Simulation summary

Q: What does RPBE give for Ta_Al at the Σ3 (112)[1-10] STGB in CsCl-type RhAl (solute coverage of one atom per 0.87 nm²) (remark: not checked against measurements)?
A: The lowest segregation energy, referenced to a substitutional site in bulk RhAl (negative values favour segregation) is -0.61 eV.